| crystal | space group | case | functional | remark | ionization energy [eV] |
|---|---|---|---|---|---|
| KFeAgF6(100) surface | C2, no. 5 | 11.8 Å thick film | HSE06 | - | 8.8 |
| YTlSeTe(11-20) surface | P-6m2, no. 187 | 8.4 Å thick film | mBEEF | - | 4.9 |
| TlNiGaF6(11-20) surface | P312, no. 149 | 7.8 Å thick film | r2SCAN | - | 6.9 |
| TlHfSe2Cl(100) surface | P2_1/m, no. 11 | 8.2 Å thick film | PBEsol | - | 5.4 |
| Mg2ZnO3(100) surface | P4/nmm, no. 129 | 9.0 Å thick film | PBEsol | - | 4.6 |
| calcium hexafluorotitanate(100) surface | C2/m, no. 12 | 4.1 Å thick film | HSEsol | - | 10.6 |
| InAlPSb(11-20) surface | R3m, no. 160 | 8.4 Å thick film | LDA | - | 5.1 |
| Ge5Si(001) surface | P2_1, no. 4 | slab thickness 11.8 Å, H-passivated | PBEsol | - | 4.8 |
| half-Heusler TiNiGe(110) surface | F-43m, no. 216 | 7.9 Å thick film | HSE06 | - | 4.3 |
| In2HfSiO7(010) surface | Cm, no. 8 | 13.2 Å thick film | LDA | - | 7.1 |
| MgZnSe2(010) surface | Pmc2_1, no. 26 | 14.2 Å thick film | MS0 | - | 6.0 |
| MgZn2S2Se | Imm2 | (100) surface, 11.7 Å film | HSEsol | - | 6.6 |
| Ga3TeSeS | Cm, no. 8 | isolated sheet, number of layers: 1 | HISS+SOC | doubtful | 5.8 |
| Cd2Zn3S2Se3(11-20) surface | R3m, no. 160 | 6.0 Å thick film | BEEF-vdW | - | 6.0 |
| lead sesquioxide | - | thin (001)-oriented layer, thickness ≈ 9 Å, Ge substituted for the outermost Pb | r2SCAN | - | 5.7 |
| Hf2TiSe6 | - | isolated sheet | LDA | - | 5.6 |
| TeSe2 | C2, no. 5 | isolated sheet, 3-layer | HISS | - | 5.9 |
| NaYTl2Cl6(11-20) surface | R-3, no. 148 | 11.3 Å thick film | r2SCAN | - | 7.1 |
| Mg2NiO3(11-20) surface | P-3m1, no. 164 | 7.5 Å thick film | HISS | - | 5.5 |
| Ba3NF3(010) surface | P2_1/m, no. 11 | 10.0 Å thick film | LDA | - | 1.7 |
| boron monoselenide | Fmm2, no. 42 | isolated sheet, 3-layer | v2-sregTM | - | 5.5 |
| Ga2BN3(100) surface | Imm2, no. 44 | 8.8 Å thick film | HSE12s | - | 6.2 |
| Cd3S2Te(11-20) surface | P3m1, no. 156 | 4.3 Å thick film | PBEsol | - | 5.7 |
| InGa4P4As(010) surface | Cm, no. 8 | 3.9 Å thick film | r2SCAN | - | 5.7 |